Computed values

| Formula | System | Theory | Remark | Result |
|---|---|---|---|---|
| aqueous cleavage of the Si-Si bond of SiH2(NH2)-SiH3 (a cluster model of silicon-rich nitride) by F⁻ | plus 3 explicit H2O, etchant conc. 1 M, proceeding associatively | DLPNO-CCSD(T)/CBS//B3LYP-D4 plus ωB97M-V/SMD solvation | this method missed its lab check; the change with temperature is unreliable | log10 of the per-bond transition state theory rate in s⁻¹ at 80 °C in 1 M etchant -0.4 |
| Si–Si bond cleavage in the silicon cluster model SiH<sub>3</sub>-SiH<sub>3</sub> by NH<sub>2</sub>O⁻ in aqueous solution | plus 3 explicit H2O, etchant conc. 1 M, proceeding associatively | PBE0-D3(BJ)/SMD//B3LYP-D4 | this method missed its lab check; the change with temperature is unreliable | log10 of the per-bond transition state theory rate in s⁻¹ at 80 °C in 1 M etchant 4.0 |
| oxidative attack of ClO⁻ on the Si–Si bond of the SiH<sub>2</sub>(OH)–SiH<sub>3</sub> cluster model of Si in water | +3 explicit H2O, 1 M etchant, 1-step oxidation | PBE0-D3(BJ)/SMD//B3LYP-D4 | this method missed its lab check; the change with temperature is unreliable; only the oxidant's O transfer was searched, and its Cl transfer may be much faster | log10 of the per-bond transition state theory rate in s⁻¹ at 80 °C in 1 M etchant 5.2 |
| Si–O bond scission in Si(OH)F<sub>2</sub>-OSiH<sub>3</sub>, a molecular model of SiO<sub>2</sub>, via acidic hydrolysis with H<sub>3</sub>O⁺ in water | plus 2 explicit H2O, etchant conc. 1 M, proceeding associatively | ωB97M-V/C-PCM//B3LYP-D4 | this method missed its lab check; the change with temperature is unreliable; probably too high, as the hydronium must stay beside the bond | log10 of the per-bond transition state theory rate in s⁻¹ at 80 °C in 1 M etchant -1.3; log10 of the per-bond transition state theory rate in s⁻¹ at 160 °C in 1 M etchant -0.5 |
| two-HF pathway for Si–N cleavage in the Si(CH<sub>2</sub>SiH<sub>3</sub>)(OH)<sub>2</sub>-NHSiH<sub>3</sub> model of SiCN in aqueous solution | extra explicit H2O: 3, etchant: 1 mol/L, preassociated, mechanism: associative | PBE0-D3(BJ)/SMD//B3LYP-D4 | this method missed its lab check; the change with temperature is unreliable; ωB97M-V's Si-N barriers are far below those from measured etch rates | log10 of the per-bond transition state theory rate in s⁻¹ at 80 °C with 1 M preformed etchant complex 4.7 |
| aqueous oxidation of the Si-As bond of SiH2(OH)-AsH2 (a cluster model of arsenic-doped silicon) by H2O2 with HF | stepwise oxidation mechanism, with 3 additional explicit waters, etchant as a preformed complex at 1 M | ωB97M-V/C-PCM//B3LYP-D4 | this method missed its lab check; the change with temperature is unreliable | log10 of the per-bond transition state theory rate in s⁻¹ at 80 °C with 1 M preformed etchant complex -0.9 |
| Ge-Ge bond cleavage in Ge(GeH<sub>3</sub>)(OH)<sub>2</sub>-GeH<sub>3</sub> (a cluster model of germanium) by HF<sub>2</sub>⁻ in aqueous solution | no further explicit waters, etchant at 1 mol/L, associative path | r2SCAN-D4/SMD//B3LYP-D4 | this method missed its lab check; the change with temperature is unreliable; with so few waters the barrier may be far off; ωB97M-V's barriers for Ge and SiGe are far above those from measured etch rates | log10 of the per-bond transition state theory rate in s⁻¹ at 80 °C in 1 M etchant -2.0 |
| aqueous In-O scission with HF<sub>2</sub>⁻ as the etching species (InCl<sub>2</sub>(H<sub>2</sub>O)-OIn(OH)<sub>2</sub>(H<sub>2</sub>O) cluster for In<sub>2</sub>O<sub>3</sub>) | 3 additional explicit waters, etchant concentration 1 mol/L, via initial coordination of the entering group to the metal | LC-ωPBE-D3(BJ)/SMD//B3LYP-D4 | this method missed its lab check; the change with temperature is unreliable; the metal has fewer neighbors than in many solids, so may react far more easily than its film; the metal may hold too few waters; ωB97M-V's barriers on metals are below measured ones; forms with a further bridge, which can be much lower, were left out | log10 of the per-bond transition state theory rate in s⁻¹ at 80 °C in 1 M etchant 6.7 |
| H<sub>3</sub>PO<sub>4</sub>-assisted hydrolysis of the Si-H bond in SiH<sub>2</sub>(GeH<sub>3</sub>)-H, a SiGe cluster model, in water | microsolvated by 3 additional H2O, c(etchant) = 1 mol/L, direct path without an adduct | LC-ωPBE-D3(BJ)/SMD//B3LYP-D4 | this method missed its lab check; the change with temperature is unreliable | log10 of the per-bond transition state theory rate in s⁻¹ at 80 °C in 1 M etchant -8.3; log10 of the per-bond transition state theory rate in s⁻¹ at 160 °C in 1 M etchant -6.2 |
| oxidative attack of HO<sub>2</sub>⁻ on the Si–Si bond of the Si(SiH<sub>3</sub>)F<sub>2</sub>–SiH<sub>3</sub> cluster model of Si in water | 6 more waters included explicitly, 1 mol dm⁻³ etchant, oxidation proceeds stepwise | LC-ωPBE-D3(BJ)/SMD//B3LYP-D4 | this method missed its lab check; the change with temperature is unreliable; another of the molecules may react from a side branch more easily | log10 of the per-bond transition state theory rate in s⁻¹ at 80 °C in 1 M etchant 5.8 |
| F⁻-induced Zr–O bond scission in the ZrO<sub>2</sub> model cluster Zr(OH)<sub>3</sub>-OZr(OH)<sub>3</sub> in water | 1 further explicit water, [etchant] = 1 M, path with the metal binding the incoming group first | LC-ωPBE-D3(BJ)/SMD//B3LYP-D4 | this method missed its lab check; the change with temperature is unreliable; the metal has fewer neighbors than in many solids, so may react far more easily than its film; the metal may hold too few waters; with so few waters the barrier may be far off; ωB97M-V's barriers on metals are below measured ones; forms with a further bridge, which can be much lower, were left out | log10 of the per-bond transition state theory rate in s⁻¹ at 80 °C in 1 M etchant 3.5 |
| aq. H<sub>2</sub>O<sub>2</sub> oxidation of Ga(OH)<sub>2</sub>(H<sub>2</sub>O)-AsH<sub>2</sub> (Ga-As bond, GaAs cluster model) | with 1 more explicit water and 1 M etchant, oxidation over multiple steps | PBE0-D3(BJ)/SMD//B3LYP-D4 | this method missed its lab check; B3LYP-D4 and ωB97M-V disagree, so the saddle may be misplaced; the metal has fewer neighbors than in many solids, so may react far more easily than its film; the metal may hold too few waters; ωB97M-V's barriers on metals are below measured ones | log10 of the per-bond transition state theory rate in s⁻¹ at 25 °C in 1 M etchant -4.4 |
| aqueous-phase Sn–O bond scission in the SnO<sub>2</sub> cluster model Sn(OH)<sub>3</sub>-OSn(OH)<sub>3</sub> by CH3COOH | 3 additional explicit waters, etchant concentration 1 mol/L, via initial coordination of the entering group to the metal | r2SCAN-D4/SMD//B3LYP-D4 | this method missed its lab check; the change with temperature is unreliable; the metal has fewer neighbors than in many solids, so may react far more easily than its film; the metal may hold too few waters; ωB97M-V's barriers on metals are below measured ones; forms with a further bridge, which can be much lower, were left out | log10 of the per-bond transition state theory rate in s⁻¹ at 80 °C in 1 M etchant 5.5 |
| the aqueous cleavage of the Si-N bond of Si(NHSiH3)2(OH)-NHSiH3 (a cluster model of silicon nitride) by OH⁻ | 3 further explicit waters, etchant at 1 mol/L, associative path | LC-ωPBE-D3(BJ)/SMD//B3LYP-D4 | this method missed its lab check; ωB97M-V's Si-N barriers are far below those from measured etch rates | log10 of the per-bond transition state theory rate in s⁻¹ at 25 °C in 1 M etchant 1.9 |
| wet-etch acid hydrolysis of the Si-C bond of SiF<sub>3</sub>-CH<sub>2</sub>NH<sub>2</sub> by H<sub>3</sub>O⁺ in water (cluster model of a low-κ film as made or after plasma) | plus 3 explicit H2O, etchant conc. 1 M, proceeding associatively | ωB97M-V/C-PCM//B3LYP-D4 | this method missed its lab check; the change with temperature is unreliable | log10 of the per-bond transition state theory rate in s⁻¹ at 80 °C in 1 M etchant -6.1; log10 of the per-bond transition state theory rate in s⁻¹ at 160 °C in 1 M etchant -2.7 |
| Si(GeH<sub>3</sub>)<sub>3</sub>-H + H<sub>2</sub>O<sub>2</sub> + F⁻ in water, oxidation at the Si-H bond (cluster model of SiGe) | stepwise oxidation mechanism, with 3 additional explicit waters, etchant as a preformed complex at 1 M | r2SCAN-D4/SMD//B3LYP-D4 | this method missed its lab check; the change with temperature is unreliable | log10 of the per-bond transition state theory rate in s⁻¹ at 80 °C with 1 M preformed etchant complex -1.5 |
| the aqueous cleavage of the Si-O bond of Si(OH)2F-OH by F⁻ | 3 further explicit waters, etchant at 1 mol/L, associative path | r2SCAN-D4/SMD//B3LYP-D4 | this method missed its lab check | log10 of the per-bond transition state theory rate in s⁻¹ at 25 °C in 1 M etchant 1.1 |
| Si–N bond cleavage by aqueous H<sub>2</sub>PO<sub>4</sub>⁻ in the silicon nitride cluster model Si(NH<sub>2</sub>)(OH)<sub>2</sub>-NHSiH<sub>3</sub> | plus 3 explicit H2O, etchant conc. 1 M, proceeding associatively | ωB97M-V/C-PCM//B3LYP-D4 | this method missed its lab check; the change with temperature is unreliable; probably overstates the barrier, as another protonated group would leave first; ωB97M-V's Si-N barriers are far below those from measured etch rates | log10 of the per-bond transition state theory rate in s⁻¹ at 80 °C in 1 M etchant 6.0; log10 of the per-bond transition state theory rate in s⁻¹ at 160 °C in 1 M etchant 6.6 |
| the aqueous oxidation of the Si-Ge bond of Si(GeH3)2F-GeH3 (a cluster model of SiGe) by HO2⁻ | 3 further explicit waters, etchant at 1 mol/L, multistep oxidation | PBE0-D3(BJ)/SMD//B3LYP-D4 | this method missed its lab check; the change with temperature is unreliable; another of the molecules may react from a side branch more easily; ωB97M-V's barriers for Ge and SiGe are far above those from measured etch rates | log10 of the per-bond transition state theory rate in s⁻¹ at 80 °C in 1 M etchant 7.5 |
| breaking of the Si–N bond of Si(NH<sub>2</sub>)<sub>2</sub>-NH by a water molecule with the aid of H<sub>3</sub>PO<sub>4</sub> in aqueous medium (silicon nitride modeled as the ring cluster Si(NH<sub>2</sub>)<sub>2</sub>NH(SiH<sub>2</sub>NH)) | plus 3 explicit H2O, etchant conc. 1 M, proceeding associatively | PBE0-D3(BJ)/SMD//B3LYP-D4 | this method missed its lab check; the change with temperature is unreliable; ωB97M-V's Si-N barriers are far below those from measured etch rates | log10 of the per-bond transition state theory rate in s⁻¹ at 80 °C in 1 M etchant 10.4; log10 of the per-bond transition state theory rate in s⁻¹ at 160 °C in 1 M etchant 9.4 |
| the aqueous cleavage of the Si-O bond of Si(OH)2F-OH by HF2⁻ with NH4⁺ | 3 further explicit waters, etchant at 1 mol/L, its parts already together, associative path | DLPNO-CCSD(T)/CBS//B3LYP-D4 plus ωB97M-V/SMD solvation | this method missed its lab check; the change with temperature is unreliable | log10 of the per-bond transition state theory rate in s⁻¹ at 80 °C with 1 M preformed etchant complex 6.2 |
| aq. H<sub>2</sub>O<sub>2</sub> oxidation of GeH<sub>2</sub>(SiH<sub>3</sub>)-SiH<sub>3</sub> (Ge-Si bond, SiGe cluster model) | 4 more waters included explicitly, 1 mol dm⁻³ etchant, oxidation proceeds stepwise | PBE0-D3(BJ)/SMD//B3LYP-D4 | this method missed its lab check; the change with temperature is unreliable; ωB97M-V's barriers for Ge and SiGe are far above those from measured etch rates | log10 of the per-bond transition state theory rate in s⁻¹ at 80 °C in 1 M etchant -4.5 |
| the aqueous cleavage of the In-N bond of In(OH)2(H2O)-NH2 (a cluster model of InN) by H3PO4 | 3 further explicit waters, etchant at 1 mol/L, a path on which the metal first binds the new group | LC-ωPBE-D3(BJ)/SMD//B3LYP-D4 | this method missed its lab check; the change with temperature is unreliable; the metal has fewer neighbors than in many solids, so may react far more easily than its film; the metal may hold too few waters; ωB97M-V's barriers on metals are below measured ones | log10 of the per-bond transition state theory rate in s⁻¹ at 80 °C in 1 M etchant 4.2; log10 of the per-bond transition state theory rate in s⁻¹ at 160 °C in 1 M etchant 6.0 |
| aq. Br<sub>2</sub> oxidation of InCl<sub>2</sub>(H<sub>2</sub>O)-SbH<sub>2</sub> (In-Sb bond, InSb cluster model) | 3 more waters included explicitly, 1 mol dm⁻³ etchant, oxidation proceeds stepwise | LC-ωPBE-D3(BJ)/SMD//B3LYP-D4 | this method missed its lab check; the change with temperature is unreliable; rough, as its top isn't a saddle; the metal has fewer neighbors than in many solids, so may react far more easily than its film; the metal may hold too few waters; ωB97M-V's barriers on metals are below measured ones | log10 of the per-bond transition state theory rate in s⁻¹ at 80 °C in 1 M etchant 8.8 |
| Si–N bond-breaking reaction between H<sub>3</sub>PO<sub>4</sub> and Si(OH)<sub>3</sub>-NH<sub>2</sub> (silicon nitride in the cluster approximation) under aqueous conditions | no further explicit waters, etchant at 1 mol/L, associative path | LC-ωPBE-D3(BJ)/SMD//B3LYP-D4 | this method missed its lab check; the change with temperature is unreliable; ωB97M-V's Si-N barriers are far below those from measured etch rates | log10 of the per-bond transition state theory rate in s⁻¹ at 80 °C in 1 M etchant 8.9; log10 of the per-bond transition state theory rate in s⁻¹ at 160 °C in 1 M etchant 10.0 |
| the aqueous cleavage of the Hf-O bond of Hf(OH)3-OY(OH)2(H2O) (a cluster model of doped or mixed HfO2) by F⁻ | 3 further explicit waters, etchant at 1 mol/L, a path on which the metal first binds the new group | PBE0-D3(BJ)/SMD//B3LYP-D4 | this method missed its lab check; the change with temperature is unreliable; the metal has fewer neighbors than in many solids, so may react far more easily than its film; the metal may hold too few waters; ωB97M-V's barriers on metals are below measured ones; forms with a further bridge, which can be much lower, were left out | log10 of the per-bond transition state theory rate in s⁻¹ at 80 °C in 1 M etchant 6.8 |
| aqueous oxidation of the Si-Sb bond of SiH2(OH)-SbH2 (a cluster model of antimony-doped silicon) by peracetic acid | 3 more waters included explicitly, 1 mol dm⁻³ etchant, oxidation proceeds stepwise | ωB97M-V/C-PCM//B3LYP-D4 | this method missed its lab check; the change with temperature is unreliable | log10 of the per-bond transition state theory rate in s⁻¹ at 80 °C in 1 M etchant -2.7 |
| aqueous-phase hydrolysis of the Mo-O linkage by water in the MoO<sub>2</sub>(OH)-OMoO<sub>2</sub>OH cluster representing MoO<sub>3</sub> | +6 explicit H2O, pure H2O, hydrolysis | r2SCAN-D4/SMD//B3LYP-D4 | this method missed its lab check; the change with temperature is unreliable; the metal has fewer neighbors than in many solids, so may react far more easily than its film; the metal may hold too few waters; ωB97M-V's barriers on metals are below measured ones; forms with a further bridge, which can be much lower, were left out | base-10 logarithm of the per-bond Eyring rate (s⁻¹) in neat water at 80 °C 5.1; base-10 logarithm of the per-bond Eyring rate (s⁻¹) in neat water at 160 °C 6.4 |
| aqueous etch step in which water breaks the Si-O bond of the Hf-silicate cluster SiF<sub>3</sub>-OHf(OH)<sub>3</sub> with the aid of H<sub>3</sub>PO<sub>4</sub> | plus 3 explicit H2O, etchant conc. 1 M, proceeding associatively | LC-ωPBE-D3(BJ)/SMD//B3LYP-D4 | this method missed its lab check; the change with temperature is unreliable; the metal has fewer neighbors than in many solids, so may react far more easily than its film; the metal may hold too few waters; forms with a further bridge, which can be much lower, were left out | log10 of the per-bond transition state theory rate in s⁻¹ at 80 °C in 1 M etchant 4.8; log10 of the per-bond transition state theory rate in s⁻¹ at 160 °C in 1 M etchant 6.0 |
| HF attack on a Ge(OH)<sub>3</sub>-OGe(OH)<sub>3</sub> cluster representing GeO<sub>2</sub> with Ge–O bond rupture in aqueous medium | plus 6 explicit H2O, etchant conc. 1 M, proceeding associatively | PBE0-D3(BJ)/SMD//B3LYP-D4 | this method missed its lab check; the change with temperature is unreliable | log10 of the per-bond transition state theory rate in s⁻¹ at 80 °C in 1 M etchant 8.1 |
| aqueous oxidation of the Ge-Ge bond of GeH3-GeH3 (a cluster model of germanium) by peracetic acid | +3 explicit H2O, 1 M etchant, 1-step oxidation | ωB97M-V/SMD//B3LYP-D4 | this method missed its lab check; the change with temperature is unreliable; B3LYP-D4 and ωB97M-V disagree, so the saddle may be misplaced; probably too high, as this functional overestimates saddles with a long O-O bond; ωB97M-V's barriers for Ge and SiGe are far above those from measured etch rates | log10 of the per-bond transition state theory rate in s⁻¹ at 80 °C in 1 M etchant -11.1 |
| the aqueous cleavage of the Si-O bond of Si(OH)3-OC2H5 (a cluster model of deposited SiO2) by HF | 3 further explicit waters, etchant at 1 mol/L, associative path | DLPNO-CCSD(T)/CBS//B3LYP-D4 plus ωB97M-V/SMD solvation | this method missed its lab check; the change with temperature is unreliable | log10 of the per-bond transition state theory rate in s⁻¹ at 80 °C in 1 M etchant 0.3 |